First-principles data

## fluorite-type nickel disilicide
DFT (r2SCAN) results
work of adhesion at the interface with Al(111) calculated with the r2SCAN functional: 1.60 J/m^2
r2SCAN interface energy with Al(111): 0.47 J/m^2
wetting ratio W$_{ad}$/2γ with Al(111) (r²SCAN): 0.85

## L12 scandium trialuminide, partner: Al(111)
DFT (r2SCAN) results
work of adhesion at the interface with Al(111) calculated with the r2SCAN functional: 2.12 J/m^2
wetting ratio W$_{ad}$/2γ with Al(111) (r²SCAN): 1.12
r2SCAN interface energy with Al(111): 0.18 J/m^2